{"compound": "orthorhombic TiCu₂Zn₂", "space_group": "Immm", "method": "r2SCAN", "unscreened plasma frequency [eV]": 3.97, "Fermi velocity v_F (rms) [×10⁵ m/s]": 4.26, "ρλ [×10⁻¹⁶ Ω m²]": 14.4, "min. plasma freq. [eV]": 2.81, "largest intraband plasma frequency [eV]": 5.02, "best-axis ρλ [×10⁻¹⁶ Ω m²]": 9.95}
{"compound": "V6Cr5Ni", "space_group": "Immm", "method": "r2SCAN", "unscreened plasma frequency [eV]": 4.17, "Fermi velocity v_F (rms) [×10⁵ m/s]": 3.33, "ρλ [×10⁻¹⁶ Ω m²]": 11.2, "min. plasma freq. [eV]": 3.68, "largest intraband plasma frequency [eV]": 4.71, "best-axis ρλ [×10⁻¹⁶ Ω m²]": 8.91}
{"compound": "monoclinic La₂TaN₃", "space_group": "C2/c", "method": "r2SCAN", "unscreened plasma frequency [eV]": 1.75, "Fermi velocity v_F (rms) [×10⁵ m/s]": 3.60, "ρλ [×10⁻¹⁶ Ω m²]": 60.1, "min. plasma freq. [eV]": 1.08, "largest intraband plasma frequency [eV]": 2.22, "best-axis ρλ [×10⁻¹⁶ Ω m²]": 39.3}
{"compound": "orthorhombic ordered Zr₁.₅Ti₀.₅Bi", "space_group": "Immm", "method": "r2SCAN", "unscreened plasma frequency [eV]": 2.23, "Fermi velocity v_F (rms) [×10⁵ m/s]": 3.34, "ρλ [×10⁻¹⁶ Ω m²]": 35.3, "min. plasma freq. [eV]": 2.20, "largest intraband plasma frequency [eV]": 2.27, "best-axis ρλ [×10⁻¹⁶ Ω m²]": 33.4}
{"compound": "tetragonal FeRh₂Pt", "space_group": "P4/mmm", "method": "r2SCAN", "unscreened plasma frequency [eV]": 5.97, "Fermi velocity v_F (rms) [×10⁵ m/s]": 5.74, "ρλ [×10⁻¹⁶ Ω m²]": 8.75, "min. plasma freq. [eV]": 5.95, "largest intraband plasma frequency [eV]": 6.01, "best-axis ρλ [×10⁻¹⁶ Ω m²]": 8.69}
{"compound": "monoclinic Hf₃Zr₂Bi₂", "space_group": "C2/m", "method": "r2SCAN", "unscreened plasma frequency [eV]": 2.50, "Fermi velocity v_F (rms) [×10⁵ m/s]": 2.90, "ρλ [×10⁻¹⁶ Ω m²]": 24.2, "min. plasma freq. [eV]": 2.14, "largest intraband plasma frequency [eV]": 2.83, "best-axis ρλ [×10⁻¹⁶ Ω m²]": 19.8}
{"compound": "Hf3Mn", "space_group": "Immm", "method": "r2SCAN", "unscreened plasma frequency [eV]": 4.12, "Fermi velocity v_F (rms) [×10⁵ m/s]": 5.05, "ρλ [×10⁻¹⁶ Ω m²]": 15.3, "min. plasma freq. [eV]": 3.70, "largest intraband plasma frequency [eV]": 4.49, "best-axis ρλ [×10⁻¹⁶ Ω m²]": 13.4}
{"compound": "triclinic ordered Mg₂In₂.₅Ga₀.₅", "space_group": "P1̄", "method": "r2SCAN", "unscreened plasma frequency [eV]": 7.51, "Fermi velocity v_F (rms) [×10⁵ m/s]": 11.6, "ρλ [×10⁻¹⁶ Ω m²]": 10.8, "min. plasma freq. [eV]": 6.88, "largest intraband plasma frequency [eV]": 7.90, "best-axis ρλ [×10⁻¹⁶ Ω m²]": 9.84}